We ran r2SCAN on the calcium hafnium zirconium telluride Ca4Hf3ZrTe12 (space group P-1, no. 2) (remark: doubtful: it includes the strain energy of another functional's geometry) and found that its CaHfTe3–CaZrTe3 mixing energy (Pnma endmembers as reference) is -0.161 meV atom⁻¹.